DFT results

[r2SCAN with HSE06 band edges] orthorhombic ordered Mg0.5Zn0.5O [Pmc21, no. 26], As replacing Zn, ordered alloy, under the most favorable growth conditions for the defect, Δμ_As = 0 eV and Δμ_Zn = -0.97 eV relative to the elemental phases (remark: the host itself is unstable; the chemical potentials are unsure; not checked against measurements): formation energy with Fermi level at valence band top (charge +1) = -0.67 eV, formation energy with Fermi level in mid gap = 1.26 eV
[ωB97M-V/SMD//B3LYP-D4] third intermediate in the aqueous cleavage of the Si-N bond of Si(NHSiH3)2(OH)-NHSiH3 (a cluster model of silicon nitride) by H2SO4, 3 further explicit waters, etchant at 1 mol/L, its parts already together, associative path; at this point: adduct: Si-N Wiberg bond order (bond to the leaving group) = 0.46, intrinsic atomic orbital charge on the central Si = 1.75 e, intrinsic atomic orbital charge on the leaving N = -0.94 e
[DFT (LDA)] perovskite SrSnO3, (111) film at 0% biaxial strain, space group Pnma, pseudocubic axes a ≤ b ≤ c (remark: the same calculation in PBEsol on the r2SCAN+rVV10 structure missed its lab check): optical permittivity along a = 4.36, optical permittivity along b = 4.38, optical permittivity along c = 4.38
[a mean-field microkinetic model on rev-vdW-DF2 (worse than guessing on published processes)] AB-type thermal ALD process for NiSi2 (A = CpNi(η³-allyl), B = SiH4) on NiSi2(111) with Si termination, doses: 10 Pa for 2 s then 100 Pa for 10 s, with 5 s purges (remark: this model missed its lab check; growth from the precursor alone may be false; the model has no sink for the precursor's carbon, so any that stays limits growth; self-limited growth, off the film's composition): net Ni growth per cycle (400 °C) = 6.7 atoms/nm², net Si growth per cycle (400 °C) = 7.9 atoms/nm²
[HSE06 (partly with r2SCAN force constants) + T-matrix and Boltzmann transport] InAs (indium arsenide), Te replacing As, [defect] = 1×10²⁰ cm⁻³, q = +1, ignoring scattering from mobile carriers (remark: the same calculation in r2SCAN missed its lab check on dopants that give free carriers; the defect's scattering is probably a little low): lattice thermal conductivity at 300 K (free paths limited by boundaries to 20 nm) = 3.08 W/(m K), lattice thermal conductivity at 300 K (free paths limited by boundaries to 100 nm) = 6.50 W/(m K), lattice thermal conductivity at 300 K (free paths limited by boundaries to 1000 nm) = 12.8 W/(m K)
[DD-r2SCAN + one-dimensional multiphonon theory with HSE06 coupling] Si, Fe–H defect pair (Fe_i–H_i), total magnetization (μB): 2 for q = +1, 3 for q = 0, metastable minimum for q = 0 (remark: one vibration describes it poorly; the carrier changes its orbital on the way; from an extrapolated curve; near or past the s-wave limit, so it only shows fast capture; such values missed their lab check badly, and real capture can be far faster): direct multiphonon capture cross-section at 300 K (electron capture at charge +1) = 2.6e-13 cm²
[transition-state theory on r2SCAN+rVV10] hydrogenated a-SiCN containing 39 atom % H (Si36N22C28H54 supercell), reaction Si-H + H2 → Si-H + H2 of one molecule with one Si-H bond, at a representative 1.5 Å Si–H bond, with the attacked Si coordinated by 1 H, 1 N and 2 C, and the leaving H by 1 Si (remark: not checked against measurements; the glass is a bond-switching model; other bonds change too; no tunnelling or back reaction): log10 of the prefactor in s⁻¹ (including the zero-point term, 25 °C) = 9.4, log10 of the rate constant in s⁻¹ (once the molecule is beside the bond, 400 °C) = -10.5, log10 of the rate per bond in s⁻¹ (in equilibrium with the gas at 1 bar, 400 °C) = -12.4, log10 of the prefactor in s⁻¹ (including the zero-point term, 400 °C) = 9.1, log10 of the rate constant in s⁻¹ (once the molecule is beside the bond, 900 °C) = -2.4, log10 of the rate per bond in s⁻¹ (in equilibrium with the gas at 1 bar, 900 °C) = -4.2
[DFT-r2SCAN] amorphous 4:2:3 indium-gallium-zinc oxide, O atom (bonded to 3 In; to 4 In without the defect; 3.56 Å from the defect) at an O vacancy (charge 0; the missing O was bonded to 4 In; nearest metals In at 2.2 Å, In at 2.2 Å, In at 2.4 Å, In at 2.4 Å and In at 3.1 Å) (remark: not checked against measurements; a learned potential made the glass; with the core hole its sign may differ): initial-state O 1s binding-energy shift (relative to its element's mean in the defect-free film) = -0.36 eV, initial-state O 1s binding-energy shift (relative to the same atom without the defect) = -0.29 eV